Calculated properties

1. NaScSn$_2$Cl$_8$ (P2/m): r²SCAN+rVV10 size of the Sc NMR quadrupolar coupling C$_Q$ 6.84 MHz, highest nuclear quadrupole resonance frequency of scandium 1.44 MHz, EFG tensor eigenvalue V$_{zz}$ for Sn -4.73 ×10²¹ V/m², Sn-site field-gradient asymmetry parameter 0.43